First-principles data

With r2SCAN+rVV10, we obtain for triclinic C2H9N4O5P in P-1 a ΔE_f of -0.9 eV/atom.